Calculated properties

A (111)-oriented surface of CsIn4Se6Tl3 (C2/m) was studied in r2SCAN+rVV10, where its surface energy equals 0.41 J/m2.